film of rhombohedral MgCN2(01-12) on cubic Ca3BiN(100) by r2SCAN+rVV10 => work of separation (WoS) 0.851 J m⁻², d_min (film–substrate) 2.10 Å, interface dipole 0.620 eV
film of cubic V3Si(110) on half-Heusler NdPdBi(110) by r2SCAN+rVV10 (remark: this method failed a lab check: work of separation) => work of separation (WoS) 2.80 J m⁻²
film of cubic SnTe(110) on orthorhombic KAs(001), lattice match 2 by r2SCAN+rVV10 => work of separation (WoS) 0.523 J m⁻², d_min (film–substrate) 2.92 Å, interface dipole 2.34 eV
P41212 MgAs4(103) on I-4 Cu2ZnSnS4(100) by r2SCAN+rVV10 => work of separation (WoS) 1.01 J m⁻², d_min (film–substrate) 2.31 Å, interface dipole 0.0429 eV